GGA-PBEsol run on YNi2Cu (space group R-3m), (11-20) surface, 8.1 Å film finished: surface energy = 1.8 J m-2
GGA-PBEsol run on Sc2InN3 (space group Pmmn), (0 0 1)-oriented surface, 9.6 Å film finished: surface energy = 1.8 J m-2
HSE run on CaCuSn (space group P-62m), (10-10)-oriented surface, 19.1 Å film (remark: doubtful: it includes the strain energy of another functional's geometry) finished: surface energy = 0.9 J m-2
HSE run on MnPt2Sn4 (space group R-3m), (0001)-oriented surface, 9.1 Å film (remark: doubtful: it includes the strain energy of another functional's geometry) finished: surface energy = 0.6 J m-2
HSE run on Ag3In (space group I4/mmm), (1 0 0)-oriented surface, 8.3 Å film (remark: doubtful: it includes the strain energy of another functional's geometry) finished: surface energy = 0.8 J m-2
HSE run on MoIr2 (space group Pnma), (1 0 0)-oriented surface, 9.5 Å film (remark: doubtful: it includes the strain energy of another functional's geometry) finished: surface energy = 3.4 J m-2
EAM (force field) run on MoFe2Al (space group Fm-3m), (110) surface, 4.1 Å film (remark: not the ground state) finished: surface energy = 1.6 J m-2
GGA-PBEsol run on Ta5Fe (space group P4/mmm), (1 0 1)-oriented surface, 9.1 Å film finished: surface energy = 2.9 J m-2
PET-MAD-S 1.6 (machine-learned potential) run on YPtP (space group P-6m2), (11-20)-oriented surface, 8.2 Å film finished: surface energy = 1.5 J m-2
PET-MAD-S 1.6 (machine-learned potential) run on LaCuZnGa2 (space group I-4m2), (1 0 0)-oriented surface, 6.4 Å film finished: surface energy = 1.3 J m-2
vdW-DF run on Au3InSb2 (space group I4/mmm), (1 1 0)-oriented surface, 5.6 Å film (remark: doubtful: it includes the strain energy of another functional's geometry) finished: surface energy = 0.5 J m-2
PET-MAD-S 1.6 (machine-learned potential) run on SrMg2SnSi (space group I4mm), (1 0 0)-oriented surface, 9.2 Å film finished: surface energy = 0.9 J m-2